DFT results

Within r²SCAN+rVV10, a C atom (in a molecule with no bond to the surface; bonded to 3 C) of intact adsorbed benzaldehyde on amorphous SiO2 surface at a coverage of 4.1 Si-CH3 groups per nm² (coverage 0.69 × 10¹⁴ cm⁻²) (remark: one small patch, and a learned potential made the glass; at best metastable, as a reacted form is lower) is found to have a minimum C–C bond length of 1.39 Å, a longest C-C bond distance of 1.47 Å and a vertical position with respect to the top non-H surface atom prior to adsorption of -1.4 Å.
A C atom (in C5H9O2; bonded to 4 C) of reacted tBuCOOH (split into C5H9O2 (on Ti) and H (on Ti)) on clean TiN(100) surface (coverage 0.86 × 10¹⁴ cm⁻²) was studied in r²SCAN+rVV10 (remark: other products may be lower), where its minimum C–C bond length equals 1.52 Å, its longest C-C bond distance equals 1.54 Å and its vertical position with respect to the top non-H surface atom prior to adsorption equals 4.1 Å.
Within r²SCAN+rVV10, a C atom (bonded to 2 C, and to 3 Ru of the surface; one of 2 alike) of intact adsorbed 3-hexyne on clean Ru(0001) surface (coverage 0.99 × 10¹⁴ cm⁻²) is found to have a minimum C–C bond length of 1.42 Å, a longest C-C bond distance of 1.52 Å, a minimum adsorbate–substrate bond length d(C–Ru) of 2.17 Å, a distance from C to the farthest surface Ru atom bonded to it of 2.25 Å and a vertical position with respect to the top non-H surface atom prior to adsorption of 1.6 Å.
Within r²SCAN+rVV10, a C atom (in C4F5; bonded to 2 C, and to Ni of the surface) of reacted hexafluorobutadiene (split into C4F5 (on Ni and Si) and F (on Si)) on clean NiSi(010) (Pnma setting, b the shortest axis) (coverage 0.89 × 10¹⁴ cm⁻²) (remark: the thin slab distorts; the surface is metastable, as it has a lower form; other products may be lower) is found to have a minimum C–C bond length of 1.34 Å, a longest C-C bond distance of 1.50 Å, a r(C_ads–Ni_surf) of 1.97 Å and a vertical position with respect to the top non-H surface atom prior to adsorption of 1.6 Å.
Within r²SCAN+rVV10, a C atom (in C8H10O2Ru; bonded to 3 C and Ru; one of 2 alike) of the adsorbed product of the step Ru(dmbd)(CO)3 → Ru(dmbd)(CO)2* + CO (dmbd = 2,3-dimethylbutadiene) on hydroxyl-terminated α-Al2O3(0001) at a bridging OH coverage of 15.3 nm⁻² (coverage 0.73 × 10¹⁴ cm⁻²) (remark: the product may have lower forms) is found to have a minimum C–C bond length of 1.43 Å, a longest C-C bond distance of 1.50 Å, a length of the C–Ru bond of 2.16 Å and a vertical position with respect to the top non-H surface atom prior to adsorption of 4.0 Å.
Within r²SCAN+rVV10, a C atom (in C6H10; bonded to 2 C, and to Cl of the surface) of reacted 3-hexyne (turned into C6H10Cl (with Cl from the slab, on Si)) on chlorine-passivated Si(100)-2×1 surface with a single Cl on every dimer atom (coverage 0.85 × 10¹⁴ cm⁻²) (remark: other products may be lower) is found to have a minimum C–C bond length of 1.34 Å, a longest C-C bond distance of 1.49 Å, a r(C_ads–Cl_surf) of 1.76 Å and a vertical position with respect to the top non-H surface atom prior to adsorption of 0.5 Å.
Within r²SCAN+rVV10, a C atom (bonded to 2 C, and to 3 W of the surface; one of 2 alike) of intact adsorbed 3-hexyne on bare W(110) (coverage 0.88 per nm²) is found to have a minimum C–C bond length of 1.42 Å, a longest C-C bond distance of 1.52 Å, a minimum adsorbate–substrate bond length d(C–W) of 2.14 Å, a distance from C to the farthest surface W atom bonded to it of 2.32 Å and a vertical position with respect to the top non-H surface atom prior to adsorption of 1.5 Å.
A C atom (bonded to 2 C and N) of intact adsorbed aniline on pristine C54 TiSi2(001) (coverage 0.64 × 10¹⁴ cm⁻²) was studied in r²SCAN+rVV10 (remark: the thin slab distorts; the surface is metastable, as it has a lower form; a bond of the surface opens), where its minimum C–C bond length equals 1.39 Å, its longest C-C bond distance equals 1.40 Å, its length of the C–N bond equals 1.43 Å and its vertical position with respect to the top non-H surface atom prior to adsorption equals 2.7 Å.
A C atom (in C14H17Ru; bonded to 3 C, and to Ir of the surface) of reacted Ru(EtCp)2 (split into C14H17Ru (on Ir) and H (on Ir)) on bare Ir(111) (coverage 0.98 per nm²) was studied in r²SCAN+rVV10 (remark: other products may be lower), where its minimum C–C bond length equals 1.44 Å, its longest C-C bond distance equals 1.52 Å, its r(C_ads–Ir_surf) equals 2.21 Å and its vertical position with respect to the top non-H surface atom prior to adsorption equals 2.2 Å.
A C atom (in C14H17Ru; bonded to 3 C and Ru; one of 2 alike) of reacted Ru(EtCp)2 (split into C14H17Ru (on Al and Ru) and H (on Ru)) on clean RuAl(110) surface (coverage 1.00 × 10¹⁴ cm⁻²) was studied in r²SCAN+rVV10 (remark: other products may be lower), where its minimum C–C bond length equals 1.44 Å, its longest C-C bond distance equals 1.51 Å, its length of the C–Ru bond equals 2.11 Å and its vertical position with respect to the top non-H surface atom prior to adsorption equals 3.8 Å.
Within r²SCAN+rVV10, a C atom (bonded to 2 C and N) of intact adsorbed aniline on clean AlN(10-10) surface (coverage 1.08 × 10¹⁴ cm⁻²) is found to have a minimum C–C bond length of 1.39 Å, a longest C-C bond distance of 1.40 Å, a length of the C–N bond of 1.43 Å and a vertical position with respect to the top non-H surface atom prior to adsorption of 2.4 Å.